With DFT (LDA), we obtain for 4H-SiC (P63mc) (remark: doubtful: it includes the strain energy of another functional's geometry) an energy relative to the R3m structure of -0.02 meV/atom.